Calculated properties

Formula; Space group; Case; Method; Remark; Result
B2 HgLi; -; neutral H_i defect, 32-atom cell, Hg-rich; DFT-LDA; doubtful: it includes the strain energy of another functional's geometry; E_f 0.24 eV
Ga4TeSe3; P3m1; S_Se defect (site 6 of 6), 1 in 18; DFT-LDA; -; "theoretical widest band gap in the vicinity of the Fermi level 0.237 eV; theoretical ε(lowest unoccupied) − ε(highest occupied) 0.237 eV"